In_Hf defect near the interface between amorphous HfO$_{2}$ and the amorphous In$_{2}$O$_{3}$ beneath it, a-HfO$_{2}$ side, 0.4 Å from interface 1, site with 6 O nearest neighbors by TASK (remark: one site in one model; involves a charge at which the stack's own anions bond to each other; not converged with the cell's size; the same calculation in HSE06 missed its lab check) -> thermodynamic transition level ε(+1/-1) relative to the valence band maximum of amorphous In$_{2}$O$_{3}$ 0.60 eV